{"formula": "K2TaNbO6", "sg": "Fm-3m", "case": "Ca substituting for K, 1 in 8", "xc": "GGA-PBEsol", "remark": "doubtful: the cell's symmetry or starting geometry may have kept it from a lower structure", "energy of substitution [eV]": -2.09}
{"formula": "ZrCl4", "sg": "No. 2", "case": "Br(Cl) defect (1-fold site), site fraction 1/24", "xc": "rev-vdW-DF2", "remark": "doubtful: it relaxed to a cell whose proportions differ from the given one's by over 8%", "energy of substitution [eV]": 0.39}
{"formula": "NaLaZr2O6", "sg": "No. 44", "case": "Br(O) defect (site 2 of 3), site fraction 1/18", "xc": "GGA-PBE", "remark": "doubtful: it includes the strain energy of another functional's geometry", "energy of substitution [eV]": 4.82}
{"formula": "B8 MgTe", "case": "Bi(Te) defect, site fraction 1/24", "xc": "LDA", "remark": "doubtful: it includes the strain energy of another functional's geometry", "energy of substitution [eV]": 2.27}
{"formula": "Li6CdTl5", "sg": "No. 156", "case": "Ge(Tl) defect (site 5 of 5), site fraction 1/15", "xc": "PET-OMAD-S (machine-learned potential)", "energy of substitution [eV]": 0.00}
{"formula": "cuprostibite (Cu2Sb)", "case": "Ni(Cu) defect (12-fold site), (001)-oriented, in-plane biaxial strain of -1.5%, 1 of 16 sites doped", "xc": "GGA-PBE", "energy of substitution [eV]": -0.40}
{"formula": "Zr4Co7Si6", "sg": "No. 229", "case": "Cu(Co) defect (6-fold site), site fraction 1/14", "xc": "PET-OMat-S (machine-learned potential)", "energy of substitution [eV]": 1.03}
{"formula": "Mo2Se2TeS", "case": "Sn(Mo) defect (next to 2 Mo, 2 S, 3 Se and 1 Te) in a sheet, site fraction 1/12", "xc": "GGA-PBE", "energy of substitution [eV]": 1.61}
{"formula": "HfZrSnSe6", "sg": "No. 156", "case": "Br(Se) defect (site 1 of 6), site fraction 1/24", "xc": "optB86b-vdW", "remark": "doubtful: it includes the strain energy of another functional's geometry", "energy of substitution [eV]": -0.66}
{"formula": "ordered Si0.5Ge0.25Sn0.25", "sg": "No. 115", "case": "As(Ge) defect, site fraction 1/8", "xc": "GGA-PBEsol", "energy of substitution [eV]": 0.63}
{"formula": "2H-SiC", "sg": "P63mc", "case": "Al substituting for Si, under -0.75% of biaxial strain in the (0001) plane, 1 in 18", "xc": "optB88-vdW", "remark": "doubtful: it includes the strain energy of another functional's geometry", "energy of substitution [eV]": 1.36}
{"formula": "WMo3Se2Te6", "sg": "Imm2", "case": "P substituting for Se, 1 in 4", "xc": "rVV10", "energy of substitution [eV]": 0.91}
{"formula": "ordered Sn0.1Ge0.6Si0.3", "sg": "No. 160", "case": "Ga(Ge) defect (site 3 of 6), site fraction 1/18", "xc": "r²SCAN", "energy of substitution [eV]": 0.06}
{"formula": "WMoSi4", "sg": "P2", "case": "Ta substituting for W (site 2 of 2), 1 in 6", "xc": "MACE-MPA-0 (machine-learned potential)", "energy of substitution [eV]": -0.55}
{"formula": "BaCaTi2O6", "sg": "No. 38", "case": "Sr(Ba) defect, site fraction 1/4", "xc": "GGA-PBEsol", "energy of substitution [eV]": -0.21}
{"formula": "CaPd2Si2", "sg": "No. 139", "case": "As(Si) defect, site fraction 1/10", "xc": "GGA-PBE", "remark": "doubtful: it includes the strain energy of another functional's geometry", "energy of substitution [eV]": 0.00}